Computed values

## Ti at the Σ11 (332)[1-10] STGB in bcc Mo, most stable site, one solute atom per 0.93 nm²
r2SCAN meta-GGA results
r_min(Ti–Mo) measured from the solute: 2.70 angstrom
net atomic charge of the Ti solute (Bader): 1.22 e
V_Voronoi of the Ti solute: 18.3 Å3